IrMn<sub>3</sub>(0001) (space group P6<sub>3</sub>/mmc, No. 194), 4.0 Å film by CHGNet 0.3.0 (machine-learned potential) => surface energy 1.4 J/m²